{"compound": "orthorhombic Ti₂In", "space_group": "Cmcm, #63", "method": "r2SCAN", "average volume per atom [Å³ per atom]": 18.4}
{"compound": "orthorhombic BaGa₃In", "space_group": "Fmm2, #42", "method": "WC", "density of states N(E) averaged over approximately E_F ± 0.4 eV [states/eV per atom]": 0.291}